DFT results

crystal	case	method	remark	result
amorphous In-Zn oxide (In:Zn = 1:5)	O atom (of a hydroxyl; neighbours Zn at 2.02 Å (which has 4 O), In at 2.21 Å (6 O), In at 2.42 Å (5 O); H at 0.986 Å; 0.99 Å from the defect) at interstitial H (charge -1; as a hydroxyl; nearest metals Zn at 2.5 Å, Zn at 2.5 Å, Zn at 2.6 Å, Zn at 2.7 Å and In at 2.9 Å)	HSE06 ΔSCF on r2SCAN geometries	a learned potential made the glass; it may ionize in a larger cell; metals trap two of the electrons, and in HSE06 such forms are almost never as stable as charge +1; includes a lasting rearrangement of the glass; without the cell's charged background, about 0.2 eV higher per unit of positive charge	E_B(O 1s) − ⟨E_B(O 1s, defect-free film)⟩ 1.34 eV
amorphous GaZnO_x (Ga/Zn = 1/5)	O atom (of a hydroxyl; neighbours Zn at 1.98 Å (which has 4 O), Zn at 2.07 Å (5 O), Zn at 2.40 Å (5 O); H at 0.977 Å; 0.98 Å from the defect) at interstitial H (charge +1; as a hydroxyl; nearest metals Zn at 2.4 Å, Zn at 2.5 Å, Zn at 2.6 Å, Zn at 2.8 Å and Zn at 2.8 Å)	LAK ΔSCF on r2SCAN geometries	a learned potential made the glass; without the cell's charged background, about 0.2 eV higher per unit of positive charge	E_B(O 1s) − ⟨E_B(O 1s, defect-free film)⟩ 0.95 eV
hydroxyl-covered (0001) face of alpha-Al2O3 bearing 15.3 bridged OH groups per square nanometre	O atom (in C5CrO5; bonded to C; 5.4 Å above the adsorbate-free surface's top heavy atom) of the adsorbed product of the step Cr(CO)6 → Cr(CO)5* + CO, adsorbate coverage of 0.73 per nm²	PBEsol ΔSCF on r2SCAN+rVV10 geometries	not checked against measurements; the product may have lower forms	chemical shift ΔE_b of the oxygen 1s binding energy relative to oxygen bonded to carbon in Cr(CO)6 vapour -2.55 eV
adsorbate-free Si(111) (2×2) surface with adatoms and rest atoms	O atom (bonded to H and C, and to Si of the surface) of intact adsorbed MeOH, adsorbate coverage of 0.65 per nm²	r2SCAN ΔSCF on r2SCAN+rVV10 geometries	not checked against measurements; the real surface's full reconstruction is left out; less sure, as electrons probably drifted into a level that the hole pulls down	chemical shift ΔE_b of the O 1s binding energy relative to O bound to H and C in gaseous methyl alcohol 0.81 eV; final-state (screening) part of the O 1s shift (relative to O bonded to H and C in gaseous MeOH) -3.02 eV
amorphous Al2O3 on (-201) β-Ga2O3	O atom (bonded to 3 Al at 1.80 to 1.88 Å; 2.5 Å from the defect's centre; 1.9 Å into the amorphous Al2O3 from the interface) at an O vacancy (charge 0; 1.0 Å into the amorphous Al2O3 from the interface) in a stack	HSE06 ΔSCF	atoms' shifts narrowly missed their lab check; one small model of the interface; the glass has partly ordered; includes this model's interface dipole	O 1s core-level binding-energy shift vs. the mean line in undefected β-Ga2O3 0.07 eV
GeO2 film on the Ge(001) substrate	O atom (bonded to 2 Ge at 1.75 to 1.87 Å with an angle of 106°; 2.2 Å from the defect's centre; 2.0 Å into the amorphous GeO2 from the interface) at interstitial H (charge -1; 0.1 Å into the amorphous GeO2 from the interface) in a stack	PBEsol ΔSCF on HSE06 geometries	atoms' shifts narrowly missed their lab check; one small model of the interface; includes a wider rearrangement of the stack; atoms move off their sites	O 1s core-level shift relative to the same atom in the defect-free structure -0.89 eV; initial-state contribution to the O 1s core-level shift relative to the same atom without the defect -1.02 eV; contribution of final-state screening to the oxygen 1s XPS shift compared with the same atom without the defect 0.13 eV
a-InGaZnO (In:Ga:Zn = 3:1:1)	O atom (neighbours Ga at 1.87 Å (which has 4 O), In at 2.19 Å (5 O), In at 2.26 Å (3 O), In at 2.29 Å (6 O); 2.47 Å from the defect) at an O vacancy with one H 2.7 Å away (charge -1; as H on metal; the missing O was bonded to 2 In and 1 Ga; the metals nearest to the vacant site are In at 1.5 Å, Ga at 1.7 Å, In at 2.9 Å, Zn at 3.2 Å and In at 3.3 Å)	r2SCAN ΔSCF	not checked against measurements; a learned potential made the glass; metals trap two of the electrons, and in HSE06 such forms are almost never as stable as charge +1; includes a lasting rearrangement of the glass; without the cell's charged background, about 0.2 eV higher per unit of positive charge	E_B(O 1s) − ⟨E_B(O 1s, defect-free film)⟩ 0.58 eV
amorphous InGaO_x (In/Ga = 3/1)	O atom (of a hydroxyl; neighbours In at 2.25 Å (which has 6 O), In at 2.25 Å (6 O), In at 2.63 Å (6 O); H at 0.972 Å; 0.97 Å from the defect) at interstitial H (charge +1; as a hydroxyl; nearest metals Ga at 2.5 Å, In at 2.5 Å, In at 2.6 Å, In at 2.6 Å and In at 3.1 Å)	r2SCAN ΔSCF	a learned potential made the glass; without the cell's charged background, about 0.2 eV higher per unit of positive charge	E_B(O 1s) − ⟨E_B(O 1s, defect-free film)⟩ 1.54 eV